At the r2SCAN level, Sm$_2$FeIr$_3$ (space group R-3m) shows a modulus of rigidity of 68 GPa and a modulus of elasticity of 180 GPa.

At the r2SCAN+U level, UTa2O7 (space group Imma) shows a K$_0$ of 155 GPa.

At the r2SCAN level, Ca$_2$HgZnTe$_4$ (space group I-42m) shows a modulus of rigidity of 4 GPa and a modulus of elasticity of 13 GPa.

According to r2SCAN, SrPr$_4$Sn$_{15}$C (space group P4/mmm) (treated as non-magnetic) has a formation energy of -0.3 eV per atom.

At the r2SCAN, against HSE06's band edges level, N$_\text{i}$ in Cd$_2$GeSiP$_4$ (space group I-4) shows a donor level below the CBM of 1.71 eV, an acceptor charge transition level referenced to the VBM of 1.03 eV and a depth ΔE of the deepest defect level from the closer of E$_c$ and E$_v$ of 1.03 eV.

According to PBEsol, the (211) facet of V$_5$Si$_3$ (space group I4/mcm) has a surface energy of 2.8 J/m^2.

According to r2SCAN, RuBe$_2$ (space group P6$_3$/mmc) (remark: the magnetic order is undecided) has a net magnetization of 0.1 μB per atom.

At the r2SCAN level, AgCuZnSiTe$_4$ (space group I-4) shows a volume per atom of 28 Å3/atom.